First-principles data

formula & symmetry & system & method & remark & result \\
\hline
Al (aluminum) & Fm-3m & dilute La impurity & r²SCAN & it replaces Al & heat of solution from its element 0.71 eV; heat of solution at saturation 2.64 eV; change of volume 26.7 Å³ per solute atom; strongest binding with a neighbouring vacancy 0.62 eV \\
eta-AuSn$_{4}$ & Ccce & dilute Fe impurity & r²SCAN & it replaces Au; with a chemical potential of -0.29 eV for the replaced atom & heat of solution from its element 0.50 eV \\
half-Heusler BiNiZr & - & dilute Si impurity & r²SCAN & it replaces Bi; with a chemical potential of -0.38 eV for the replaced atom & heat of solution from its element -1.84 eV \\
Fe5Al8 & I-43m & dilute P solute & r²SCAN & it replaces Al; with a chemical potential of -0.25 eV for the replaced atom & heat of solution from its element 0.08 eV \\
hcp ruthenium & P6$_{3}$/mmc & dilute Zr impurity & r²SCAN & it replaces Ru & heat of solution from its element -0.25 eV; heat of solution at saturation 1.19 eV; change of volume 6.9 Å³ per solute atom; strongest binding with a neighbouring vacancy 0.50 eV \\
antiperovskite tetramanganese nitride & - & dilute point defect O$_{N}$ & r²SCAN & with a chemical potential of -1.55 eV for the replaced atom & heat of solution from its element -2.43 eV \\
AlC$_{2}$Ta$_{3}$ MAX phase & - & dilute Si impurity & r²SCAN & it replaces Al; with a chemical potential of -0.37 eV for the replaced atom & heat of solution from its element 0.12 eV \\
MgAg2In & Fm-3m & dilute La solute & r²SCAN & it replaces Mg; with a chemical potential of -0.46 eV for the replaced atom & heat of solution from its element -0.21 eV \\